PdSnTe (R3)
functional: r²SCAN
density: 8.26 g/cm³
energy above competing phases: 22 meV/atom
cohesive energy: 3.62 eV/atom
states at Fermi level: 0.15 per eV per atom

Ba₂IrO₆ (Fm-3m), (111) surface plane
functional: r²SCAN
surface energy: 0.34 J/m2

CaLu2HfSe6 (C2/m)
functional: r²SCAN
density: 6.24 g/cm³
energy above competing phases: 8 meV/atom
cohesive energy: 5.20 eV/atom

Fe₃Rh (P4/nmm)
functional: r²SCAN
shear modulus: 69 GPa
Young's modulus: 184 GPa

CsK3Si2As4 (Pmma)
functional: HSE
calculated least direct gap: 1.32 eV
calculated band gap with spin-orbit coupling: 1.30 eV

TmTa₂Pt₁₅Sn₂ (P4/mmm)
functional: r²SCAN
formation energy: -0.70 eV/atom

Mn₄Ni₇Si₆ (Im-3m)
functional: r²SCAN
largest atomic moment: 3.79 μB
magnetisation: 0.00 T
size of the spin polarisation at Fermi level: 0.00 %
lead of parallel spins over the best other order: -50 meV per magnetic atom

MgMn6Sn4Si2 (P6/mmm)
functional: r²SCAN
volume: 17.0 Å³/atom

Sr₂C₃ (C2/m), V_C center
functional: the study of a defect in DD-RSH-CAM (with r2SCAN+rVV10's lattice and size correction)
defect's donor level by DD-RSH-CAM, below the conduction-band bottom: 0.38 eV
distance of the C vacancy's deepest level from a band edge, by DD-RSH-CAM: 0.78 eV

Ba₆Cd₂As₂S₅ (R-3m), neutral V_S center
functional: r2SCAN+rVV10
change of the net moment by a vacancy: 0.97 μB

Cu₃TaSe₂S₂ (F-43m)
functional: HSE
calculated band gap: 2.66 eV

CsIr4Al3Ge (P4/nmm)
functional: r²SCAN
volume: 18.4 Å³/atom

Ti₃W₂O₁₂ (C2/m)
functional: r2SCAN+U
shear modulus: 75 GPa
Young's modulus: 199 GPa

Tb3Pd3Ga8 (Imm2)
functional: r²SCAN
formation energy: -0.75 eV/atom

Gd₂MgB₄O₁₀ (P2₁/c)
functional: an estimate of Ce³⁺'s light (r2SCAN+U ΔSCF and a learned potential's force constants)
estimated Stokes shift of Ce³⁺: 0.14 eV
estimated width of each of Ce³⁺'s two emission bands at 300 K: 171 meV

BaGeSi₅N₈ (Cc)
functional: HSE
magnetic moment: 0.00 μB/atom

AlB2-type titanium diboride, (10-12) surface plane
functional: r²SCAN
surface energy: 3.91 J/m2

Sn₂SiO₄ (Cc)
functional: r2SCANh
volume: 16.4 Å³/atom

Sr₄PtO₆ (R-3c)
functional: HSE
calculated least direct gap: 3.96 eV
calculated band gap with spin-orbit coupling: 3.93 eV

wadsleyite (magnesium orthosilicate)
functional: r²SCAN
electronic permittivity by r2SCAN: 2.87

Zr9Ga2C6 (C2/m)
functional: r²SCAN
formation energy: -0.81 eV/atom

ScHf₅S₈ (Cm)
functional: r²SCAN
bulk modulus: 96 GPa

Sr₃Sc₄O₉ (R3)
functional: a switching path (energies and Berry phases in r2SCAN)
ideal switching field: 7.2 MV/cm

TaSe₃ (tantalum triselenide) (P2₁/m)
functional: r2SCAN+rVV10
bulk modulus: 46 GPa

Sn₂O₃ (tin sesquioxide) (R3m)
functional: HSE
calculated least direct gap: 3.76 eV
density: 6.85 g/cm³
energy above competing phases: 196 meV/atom

Cd₅Te₄S (R3m)
functional: the study of doping limits (r2SCAN+rVV10, against HSE06's band edges)
n-type doping limit below the conduction-band bottom: -0.58 eV
p-type doping limit above the valence-band top: -0.24 eV

Ag2MgSn3Se4S4 (C2/m)
functional: r²SCAN
volume: 23.8 Å³/atom

LuY5ZrN6F2 (R3m)
functional: r2SCAN+rVV10
volume: 13.8 Å³/atom

Na2YBiTe4 (P2/m)
functional: r2SCAN+rVV10
magnetic moment: 0.00 μB/atom

pyrochlore La₂Ir₂O₇
functional: r²SCAN
remark: the magnetic order is undecided
largest atomic moment: 0.35 μB
magnetisation: 0.00 T
size of the spin polarisation at Fermi level: 0.00 %
lead of parallel spins over the best other order: -3 meV per magnetic atom

Pt6TiV3Te3Se9S8 (P3), (0001) surface, slab: large
functional: r²SCAN
adsorption energy of H by r2SCAN: -0.32 eV
adsorption energy of OOH by r2SCAN: 4.32 eV
adsorption energy of H less that of OOH by r2SCAN: -4.64 eV

Sr4O3(O2) (P4/mmm)
functional: r²SCAN
volume: 16.4 Å³/atom